Simulation summary

Within PBE+D3, ordered Mg$_{0.5}$Zn$_{0.5}$Te [P-4m2, no. 115] (-0.5% biaxial strain in the (001) plane) is found to have an electron effective mass m* of 0.12 m_e.
Within vdW-DF-C09, B$_2$NP [I-42d, no. 122] is found to have an electron effective mass m* of 0.34 m_e.
magnesium telluride [F-43m, no. 216] was studied in DFT (r2SCAN), where its electron effective mass m* equals 0.19 m_e.
zinc-blende ZnS (at 4.5 GPa) was studied in PW91, where its electron effective mass m* equals 0.19 m_e. In experiments on ZnS (zincblende, F-43m) at ambient pressure, the electron mass is 0.34 m_e (average mass at zone centre).